Crystal, Space group, System, Method, Calculated minimum direct energy gap [eV]
Pb5SSe2Te2, I4mm, -, vdW-DF-C09, 0.358
Rb2SeCl6, Fm-3m, -, r2SCAN, 2.893
In3GaAl2Sb6, P-4m2, -, PBE0+SOC, 1.285
Ag3PO4, I-42m, -, DD-r²SCANH, 3.399
NaBeBi, P63/mmc, -, BEEF-vdW, 0.703
Ba3HfZrTiO9, P3m1, "+2% (0001) biaxial strain, out-of-plane dimension fixed", optB88-vdW, 2.490
LiBiS2, R-3m, -, HSE06, 2.030
InAl3P4, I-42m, -, HSE06, 2.405